amorphous InGaZnO₄ with a low mass density of 5.53 g cm⁻³, In atom (bonded to 6 O at 2.08 to 2.45 Å), melt-quench model no. 2, without defects by LAK on r2SCAN geometries (remark: such values missed their lab check, which had only other elements; a learned potential made the glass) => ¹¹⁵In quadrupolar coupling constant C_Q 246 MHz